Computed values

With r2SCAN molecular dynamics, we obtain for one impact of a neutral 36 eV Ar atom on C(0001) (graphite) (incidence ⊥ surface, two top-layer C atoms 0.70 and 0.72 Å off the incident axis, slab T = 0 K, depth from the top host atom (+ below, − above)) (remark: one trajectory, not a mean) an instantaneous penetration depth of the projectile at 66.8 fs of -0.75 Å, an instantaneous penetration depth of the projectile at 93.7 fs of -1.37 Å, an instantaneous penetration depth of the projectile at 113.4 fs of -2.00 Å, an instantaneous penetration depth of the projectile at 128.3 fs of -2.60 Å and an instantaneous penetration depth of the projectile at 144.3 fs of -3.30 Å.
With HSE06 on r2SCAN geometries, we obtain for an O atom (bonded to 2 In, 1 Ga and 1 Zn; 3.06 Å from the defect) at an O vacancy holding one H (charge -1; as H on metal; the missing O was bonded to 2 In and 2 Ga; nearest metals Ga at 2.1 Å, In at 2.4 Å, Ga at 2.4 Å, In at 2.8 Å and In at 3.2 Å) in a-InGaZnO₄ (cooling rate 270 K/ps) (remark: such values missed their lab check; a learned potential made the glass; it may ionize in a larger cell; metals trap two of the electrons, and in HSE06 such forms are almost never as stable as charge +1; includes a lasting rearrangement of the glass) a C_Q (e²qQ/h) of ¹⁷O of -1.82 MHz.
Calculations on half-Heusler MgPtSb (F-43m) with LAK (remark: not checked against measurements) yield a Sharvin conductance per unit area through the (001) plane of 0.650 ×10¹⁵ S/m², a Sharvin conductance per unit area through the (110) plane of 0.635 ×10¹⁵ S/m², a Sharvin conductance per unit area through the (111) plane of 0.665 ×10¹⁵ S/m² and an orientation-averaged ballistic conductance per unit area of 0.650 ×10¹⁵ S/m².
With transition-state theory on HSE06-D3(BJ)//r2SCAN+rVV10, we obtain for the reaction O-H* + Ru(PhEt)(Et-chd) → O-Ru(Et-chd)(PhEt·H)* (Ru(PhEt)(Et-chd) = (1-ethyl-1,4-cyclohexadiene)(ethylbenzene)ruthenium) on amorphous SiO2 with 4.1 OH per nm² (1.45 nm² cell, gas at 10 Pa) (remark: r2SCAN+rVV10 missed its lab check on sticking probabilities; a lower path may exist; an approximate top, which may be no true saddle; one patch of a glass that a learned potential made; the adsorbed and transition states count from slightly different forms of the surface; the slab has a lower form; with estimated vibrations) a base-10 logarithm of the unimolecular rate constant from the adsorbed state in s⁻¹ at 250 °C of -0.5.
With RPBE//rev-vdW-DF2, we obtain for WF6 (Pnma) (remark: not checked against measurements; has imaginary modes) a Gibbs energy of formation, harmonic approximation, 200 °C, F₂ pressure 1 bar, from solid W of -2.318 eV/atom, a Gibbs energy of formation, harmonic approximation, 300 °C, F₂ pressure 1 bar, from solid W of -2.256 eV/atom and a Gibbs energy of formation, harmonic approximation, 400 °C, F₂ pressure 1 bar, from solid W of -2.196 eV/atom.
With a collision-limit estimate on r2SCAN-D4//PBE0-D3(BJ), we obtain for the gas-phase reaction Ca(OEt)2 → Ca(OEt) + OEt (remark: not checked against measurements) an upper bound on log10(k∞/s⁻¹) at 200 °C of -23.6, an upper bound on log10(k∞/s⁻¹) at 300 °C of -16.2 and an upper bound on log10(k∞/s⁻¹) at 400 °C of -11.1.
With ωB97M(2)//PBE0-D3(BJ), we obtain for the gas-phase reaction CoCl2(NHMe2) → CoCl2 + HNMe2 (remark: this method missed its lab check) a reaction enthalpy for bond cleavage at 298 K of 125.6 kJ/mol.
Calculations on a slab model of the monoclinic HfO₂ (111) surface (P21/c, free-standing, 5 cation layers) (lateral cell dimensions optimized, as-cut areas used, no adsorbates) with r2SCAN on r2SCAN+rVV10 geometries (remark: not checked against measurements) yield an E_surf (mean of both faces) of 1.44 J/m^2, an excess energy over the monoclinic bulk crystal (space group P21/c) of 435.7 meV per cation and an absolute difference in E_vac between the top and bottom surfaces of 0.00 eV.
Calculations on gaseous CF2Br2 (name: dibromodifluoromethane) with ωB97M-V//ωB97X-D3(BJ) (remark: not checked against measurements) yield an AEA of 1.15 eV and a VDE of the anion of 3.01 eV.
Calculations on a C atom (bonded to 2 H and 2 C; C-C 1.48 to 1.52 Å) of intact adsorbed Ru(EtCp)2 on clean (110) surface of RuAl (coverage = 1.00/nm2) with r2SCAN+rVV10 (remark: partly dissociated, with a bond stretched by over 18%; at best metastable, as a reacted form is lower) yield a distance from C to its nearest bonded H neighbour of 1.10 Å, a d_max(C–H) of 1.14 Å and a Δz above the uppermost heavy atom of the adsorbate-free surface of 2.7 Å.
Calculations on hexafluorobutadiene adsorbed on fluorinated α-Al2O3(0001), with 15.3 bridging F per nm² (non-dissociative adsorption, θ = 0.73 nm⁻²) with r2SCAN+rVV10 yield an adsorbate charge state from Bader charge analysis (net charge, electron gain negative) of 0.00 e and an E_vac(after adsorption) − E_vac(before adsorption) of -0.01 eV.
With LAK + Landauer transport, we obtain for the Σ73 (11 -3 4)[11-2] symmetric tilt grain boundary in bcc Mo (remark: the same calculation in r2SCAN missed its lab check) a resistance-area product of 1.07 fΩ m², an electron reflection coefficient R (mean) of 55.8 % and a Landauer conductance per unit cross-sectional area of 0.5195 ×10¹⁵ S/m².
With r2SCAN+rVV10, we obtain for α-PbO2-type TiO2 with 2 Sr for Ti and 2 O vacancies in 8 formula units (lowest in energy of the arrangements tried, cell shape and volume relaxed, space group P1) (remark: not checked against measurements; the α-PbO2-type cell is probably only metastable; the α-PbO2-type cell is partly reconstructed; the α-PbO2-type cell's phonons weren't tested) an average bond length at the Ti sites of 1.882 Å, an effective co-ordination number of titanium of 4.6, an average bond length at the Sr sites of 2.525 Å and an effective co-ordination number of strontium of 6.7.
Calculations on the decomposition of Ti(CH₃)₂* into Ti(CH₃)* + CH₃* on the Si-terminated (021) facet of TiSi₂ in the C49 structure (cell axes a < c < b) with rev-vdW-DF2 (remark: the path may not begin at the reactant's pose; DFT didn't follow the whole path) yield a r(Ti···C) of the scissile bond in the transition structure of 2.32 Å, a magnitude of the imaginary vibrational wavenumber at the saddle point, slab kept rigid of 59 cm⁻¹, a total net Bader charge of the adsorbed species in the TS geometry of 0.18 e and a zero-point energy correction to the forward activation energy of -0.04 eV.
Calculations on one N2 molecule in amorphous SiBCN with 8% H (modelled as Si28B24N54C8H10) (at one cell's bottleneck, in a ring of 3 Si, 2 B, 1 C and 4 N atoms, centred 1.17 Å from the nearest atom of the undisturbed glass, closest contact N to N 2.26 Å) with rev-vdW-DF2 on r2SCAN+rVV10 geometries (remark: not checked against measurements; the glass is a bond-switching model; for the intact gas, which may also react with the glass; counted from a lower form of the glass) yield a permeation barrier (highest point on the lowest-barrier path through the glass, relative to the free gas) of 4.02 eV and an ETS − E_min for diffusion (TS: highest point of the easiest path through the glass, min: lowest-energy site) of 4.17 eV.
With optB88-vdW//rev-vdW-DF2, we obtain for the reaction cyclo[CCHCH(O)CHCHCH]* → CHCCHCHCHCHO* on Ru(0001) (remark: not checked against measurements) a reaction energy with each species adsorbed separately of -0.52 eV.
With r2SCAN+rVV10, we obtain for hexafluorobutadiene adsorbed on bare NiSi(010), in the setting Pnma, whose b is the shortest axis (non-dissociative adsorption, θ = 0.89 nm⁻²) (remark: the thin slab distorts; the surface is metastable, as it has a lower form; at best metastable, as a reacted form is lower in r2SCAN+rVV10) an adsorbate charge state from Bader charge analysis (net charge, electron gain negative) of -1.54 e and a ΔΦ_ads of 0.50 eV.
With LAK on r2SCAN geometries, we obtain for an O atom (bonded to 4 In; 3.31 Å from the defect) at an O vacancy holding one H (charge +1; as H on metal; the missing O was bonded to 4 In; nearest metals In at 2.0 Å, In at 2.5 Å, In at 2.6 Å, In at 3.0 Å and In at 3.7 Å) in am-In₂O₃ (remark: such values missed their lab check; a learned potential made the glass) a C_Q (e²qQ/h) of ¹⁷O of -2.83 MHz.
With RPBE, we obtain for the C-doped Σ3 (112)[1-10] symmetric tilt grain boundary of fcc Cu (1.6 solute atoms/nm²) (remark: the same calculation in r2SCAN missed its lab check) a strongest-binding-site segregation energy, relative to the most stable site in bulk Cu (negative if bound) of -0.40 eV.
With r2SCAN+rVV10, we obtain for the reaction P-O + HF → P-F + H-O of one molecule with one P-O bond in B/P co-doped amorphous silica (3 B and 2 P per 14 Si, Si₂₈B₆P₄O₇₅ supercell) (for cleavage of an individual 1.56 Å P–O bond chosen for a low-lying transition state, target P bearing 4 O, departing O shared by 1 P and 1 Si, bridging angle 147°) (remark: not checked against measurements; the glass is a bond-switching model) an encounter complex energy relative to the infinitely separated molecule and glass of -0.44 eV.
Calculations on the F–O complex (Fᵢ–Oᵢ) in silicon-I (charge 0, spin 1/2, about Cs symmetry, nucleus: Si with 4 Si at 2.35 to 2.37 Å, 3.16 Å from the atom with the most spin, mean of 2 alike) with HSE06 (remark: this charge is never the stable one) yield a site spin magnetisation (Voronoi-cell integration) of 0.029 electrons, an atomic s spin population ρs (PAW sphere) of 0.004 electrons, an integrated p spin density inside the atomic PAW sphere of -0.004 electrons and an atomic d spin population ρd (PAW sphere) of 0.005 electrons.
Calculations on NO adsorbed on AlN(0001), with NH2 on three in four of the top Al atoms and NH3 on the rest (coverage 1.00 per nm², intact) with r2SCAN+rVV10 (remark: the slab has an unscreened polarization field) yield a deformation energy of the surface of 0.02 eV, an energy cost of distorting the adsorbate from its free geometry to its adsorbed geometry of 0.00 eV, an interaction energy (E_int) of the distorted fragments, adsorbate and surface of -0.26 eV, a nonlocal vdW term of the adsorption energy of -0.09 eV, a ΔE_ZPE on adsorption of 0.02 eV and an ω_max of the adsorbate (harmonic) of 1857 cm⁻¹.
With ωB97X-D3(BJ), we obtain for gaseous SbO(OH)⁻ (doublet, anion of: hydroxooxoantimony) a shortest centre–ligand Sb–O bond distance of 1.853 Å, a longest Sb–O distance from the central atom to a ligand of 2.038 Å and an angle subtended at Sb by two O atoms of 98 degrees.
With PBE0-D3(BJ)//ωB97X-D3(BJ), we obtain for WCl₃Br⁻ formation by electron attachment to gas-phase WCl₄Br with loss of a neutral chlorine atom (remark: not checked against measurements) a minimum energy thermochemically required for the reaction at 0 K of 0.61 eV.